Computed values

Crystal  Symmetry  Case  Functional  Remark  Result
BeNaAgSiSe$_{4}$  I-4  -1.6% uniaxial strain along [110]  r²SCAN  -  ΔE vs. the undeformed cell 0.485 meV atom⁻¹; uniaxial tensile stress (negative in compression) -0.433 GPa
CdIn$_{2}$GeSbAs$_{3}$  Cm  -  HSE06  -  formation energy per atom -0.21 eV per atom
K5AuSb2  R-3m  -  HSE06  -  calculated lowest direct band-gap energy E$_{dir}$ 1.587 eV
ZnAl2HfN4  I-42m  -  HSE06  -  frequency of the lowest Γ-point optical mode (negative values denote imaginary frequencies) 170.1 cm⁻¹
V$_{3}$S$_{2}$  I4/mmm  -  HSE06+D3(BJ)  doubtful: this method may have relaxed the cell to another structure than the given one  atomic volume 12.7 Å³/atom
RuPd$_{3}$Al$_{4}$  Im-3m  -  PET-OMAD-S (machine-learned potential)  -  Voigt–Reuss–Hill shear modulus 65.47 GPa; Hill Young's modulus E$_{H}$ 174.2 GPa; Γ-point frequency of the computational cell's topmost phonon branch 309.4 cm⁻¹; mixing enthalpy with respect to Pm-3m PdAl and Pm-3m RuAl -31.29 meV atom⁻¹; ν$_{H}$ 0.330; speed of sound (longitudinal, polycrystalline) 5.681 km/s
Hf$_{4}$SiC$_{2}$S  P-6m2  -  PET-OMat-S (machine-learned potential)  without LO-TO splitting  highest Γ-point phonon frequency 581 cm⁻¹
magnesium scandium selenide  R-3m  -  RPA@r2SCAN  -  formation energy per atom -1.53 eV per atom